Computed values

- dissociation of gaseous CH2CN into CN and CH2, parent molecule: cyanomethyl radical: ωB97M-V//ωB97X-D3(BJ) (remark: not checked against measurements; unsure, as CCSD(T) disagrees) bond dissociation energy at 0 K 6.17 eV
- the gas-phase dissociation V(OMe) → V + OCH3: B2GP-PLYP-D3(BJ)//ωB97X-D3(BJ) (remark: not checked against measurements; a ground state's spin is unsure) bond dissociation energy at 0 K 3.74 eV
- unimolecular decomposition of LuCl3(g) to LuCl2(g) and Cl(g): ωB97M-V//ωB97X-D3(BJ) (remark: not checked against measurements) bond dissociation energy at 0 K 5.23 eV
- the gas-phase dissociation SiCl2(NCO) → SiCl(NCO) + Cl: PBE0-D3(BJ)//ωB97X-D3(BJ) (remark: not checked against measurements) bond dissociation energy at 0 K 3.04 eV
- unimolecular decomposition of PO2F(g) to POF(g) and O(g): B2GP-PLYP-D3(BJ)//ωB97X-D3(BJ) (remark: not checked against measurements) bond dissociation energy at 0 K 4.63 eV
- the gas-phase dissociation GaMe2(SiH3) → GaMe(SiH3) + CH3: ωB97M-V//ωB97X-D3(BJ) (remark: not checked against measurements) bond dissociation energy at 0 K 3.14 eV
- the gas-phase dissociation NiHBr → NiH + Br: ωB97M-V//ωB97X-D3(BJ) (remark: not checked against measurements) bond dissociation energy at 0 K 2.75 eV
- unimolecular decomposition of TaH5(g) to TaH4(g) and H(g): CCSD(T)//ωB97X-D3(BJ) (remark: not checked against measurements) bond dissociation energy at 0 K 2.68 eV